When C10H13BiCl2O2 (#2) is calculated with r2SCAN+rVV10, the number of electrons in occupied 1s states per H atom is 0.7, the DOS-weighted average of E − E_VBM over occupied H 1s states is -5.41 eV, the number of electrons in occupied 2p states per C atom is 2.9, the DOS-weighted average of E − E_VBM over occupied C 2p states is -4.72 eV, the number of electrons in occupied 6s states per Bi atom is 1.9 and the DOS-weighted average of E − E_VBM over occupied Bi 6s states is -8.82 eV.